Calculated properties

Crystal  System  Functional  Remark  Final-state (screening) contribution to the Zn 2p3/2 binding energy shift from the substrate line [eV]
hydroxylated wurtzite ZnO(0001), with 5.6 bridging OH per nm²  surface Zn atom (bonded to 3 O, and to Cl of the adsorbate; 1.3 Å below the adsorbate-free surface's top heavy atom) beside reacted SiMe3Cl (split into C3H9Si (on O) and Cl (on Zn)), coverage 0.92 per nm²  r2SCAN ΔSCF on r2SCAN+rVV10 geometries  its lab check passed, but had no case like this; the slab has an unscreened polarization field; other products may be lower  0.09